Calculated properties

crystal	space group	system	functional	remark	work function φ [eV]
trigonal Pd4Cu3Ga2	P-3m1	(10-10) surface plane, 10.9-Å-thick slab	HSE06	-	4.5
RuCuGa2	P4/mmm	(110) surface, 4.4 Å film	PBEsol	-	4.8
ScPt2Zn2Ga2	R-3m	(0001) surface, 13.8 Å film	PBEsol	-	4.0
Ti4AuIn3	P4/mmm	(110) surface, 6.2 Å film	LDA	-	4.1
hexagonal Hf4GaAsN2	P-6m2	(11-20) surface plane, 8.2-Å-thick slab	HSE06	-	3.4
monoclinic Ca3RhSn3	C2/m	(110) surface plane, 8.4-Å-thick slab	r²SCAN+rVV10	-	2.6
orthorhombic ZrCoSi	Pnma	(001) surface plane, 14.1-Å-thick slab	PBEsol	-	3.5
orthorhombic InB4Sb5	Imm2	(100) surface plane, 5.6-Å-thick slab	PBEsol	-	4.7
tetragonal HfTaSi	P4/nmm	(100) surface plane, 9.5-Å-thick slab	PBEsol	-	4.2
Au2Al	-	(001) film, about 11 Å thick, with Zn for the outermost Au	WC	-	4.1
tetragonal SrRh2Zn2	I4/mmm	(100) surface plane, 10.6-Å-thick slab	r2SCAN	-	3.9
WSb2S	C2/m	(010) surface, 6.4 Å film	LDA	-	4.3
Ba2AuO4	I4/mmm	(001) surface, 19.3 Å film	LDA	doubtful	3.5
tetragonal Ni6SnTeSe	I4mm	(100) surface plane, 3.7-Å-thick slab	HSE06	-	4.5
monoclinic CoPdAu2Sn4	C2/m	(010) surface plane, 10.3-Å-thick slab	r2SCAN	-	4.6
rhombohedral In3Se	R-3m	(10-10) surface plane, 3.4-Å-thick slab	PBEsol	doubtful	4.1
TaPd3	-	(10-10) film, about 14 Å thick ({10-10} on the underlying hexagonal axes), with Pt for the outermost Pd	WC	-	5.1
tetragonal Y2RuF2	I4/mmm	(100) surface plane, 5.2-Å-thick slab	r2SCAN	-	3.1
ZrRuNiIn	F-43m	(110) surface, 6.7 Å film	BEEF-vdW	-	4.4
D022 NbAl3	-	(100) surface plane, 5.7-Å-thick slab	rev-vdW-DF2	-	4.6
orthorhombic Ag2Cu7Al3	Imm2	(010) surface plane, 11.1-Å-thick slab	PBEsol	-	4.6
hexagonal BaHfAs2	P6_3/mmc	(11-20) surface plane, 10.0-Å-thick slab	rMS-RPBEl	-	3.0
tetragonal Ru3CoAl4	I4/mmm	(100) surface plane, 8.3-Å-thick slab	HSE06	-	4.8
orthorhombic HfWTi2O8	Cmmm	(100) surface plane, 9.9-Å-thick slab	r2SCAN	doubtful: the cells may differ in a second way, such as a distortion that only some of them made, so their differences needn't come from the stated change	4.3